DFT results

cubic BaSrHfTiO₆ in F4̄3m, #216, +3.6% biaxial strain parallel to (110) by PET-OMat-S (machine-learned potential) -> average volume per atom 14.2 Å3/atom